DFT results

With LDA, we obtain for a substitutional Ta impurity at the Mo site in TiMoSe₄ in P6̄m2, No. 187 (1 in 4) a density of states N(E) averaged over approximately EF ± 0.4 eV of 0.467 states/eV per atom. Calculations on a neutral O interstitial in simple cubic Ge in Pm-3m (32-atom cell) with PBE yield a density of states N(E) averaged over approximately EF ± 0.4 eV of 0.502 states/eV per atom. Calculations on Sr₂MgReO₆ in Fm3̄m, No. 225 with PBEsol (remark: doubtful) yield a density of states N(E) averaged over approximately EF ± 0.4 eV of 0.370 states/eV per atom and a spin polarization around the Fermi energy of 3.99 %. With PBEsol, we obtain for a substitutional Ga impurity at the Ge site in Pt₂Pd₂GeSi₃ in Pm, No. 6 (1 in 4) a density of states N(E) averaged over approximately EF ± 0.4 eV of 0.257 states/eV per atom.